DFT results

When La2 O1 S2 in Ibam is calculated with HSE06, the volume is 22 Å³/atom.
When La3As2S in P-3m1 is calculated with r2SCAN, the resistivity from phonons at 300 K (in the basal plane) is 24.73 μΩ cm, the resistivity from phonons at 300 K (along c) is 25.64 μΩ cm, the electron-phonon coupling constant λ is 0.239 and the electrons' mean free path at 300 K is 10.33 nm.
We ran r2SCAN on TaW2C2 in Immm and found that its lowest optical phonon at the zone centre (negative if imaginary) is 118.7 cm⁻¹.
We ran DD-PBE0 on Ag2 Ba1 S2 Se2 Sn1 in C2 (+2% biaxial strain in the (001) plane, other dimensions held) and found that its calculated band gap is 1.4 eV.